DFT results

zinc blende indium(III) phosphide, Cr substituting for In, neutral defect with 3 unpaired electrons / r2SCAN (remark: rough, as its electronic state depends on the k-points) / Cr off-centering distance d_off: 0.06 angstrom